First-principles data

With r2SCAN + transition-state theory with a kT/h prefactor, we obtain for an ordinary Si-O bond near the interface of SiO$_2$ with 4H-SiC(11$\bar{2}$0) (0.2 Å into the 4H-SiC from interface 1, total charge 0, reaction: Si-O + H2 → Si-H + H-O) (remark: one path at one site in one model; not checked against measurements) a log10 of the zero-point-corrected forward rate per second (at 125 °C) of -30.9, a log10 of the zero-point-corrected forward rate per second (at 400 °C) of -12.7, a log10 of the zero-point-corrected reverse rate per second (at 125 °C) of -5.8 and a log10 of the zero-point-corrected reverse rate per second (at 400 °C) of 2.1.

Calculations on a Si dangling bond (backed by two Si and one Ge, a centre of the Pb family) near the interface of SiO$_2$ on Si$_{0.75}$Ge$_{0.25}$(001) with the in-plane lattice parameter of the Si$_{0.75}$Ge$_{0.25}$ fixed to that of Si (0.9 Å into the Si0.75Ge0.25 from interface 1, total charge 0, reaction: Si-H + NH3 → Si-NH2 + H2) with RPBE + transition-state theory with a kT/h prefactor (remark: one path at one site in one model; not checked against measurements) yield a log10 of the zero-point-corrected forward rate per second (at 125 °C) of -2.3, a log10 of the zero-point-corrected forward rate per second (at 400 °C) of 4.2, a log10 of the zero-point-corrected reverse rate per second (at 125 °C) of -2.4 and a log10 of the zero-point-corrected reverse rate per second (at 400 °C) of 4.1.

Calculations on oxygen vacancy near the SiO$_2$/Si(001) interface (0.1 Å into the Si from interface 1, total charge +1, reaction: Si-H-Si → Si-Si + H on a nearby anion) with HISS + transition-state theory with a kT/h prefactor (remark: one path at one site in one model; more than one step, with one saddle converged; not checked against measurements) yield a log10 of the zero-point-corrected forward rate per second (at 125 °C) of -6.0 and a log10 of the zero-point-corrected forward rate per second (at 400 °C) of 2.0.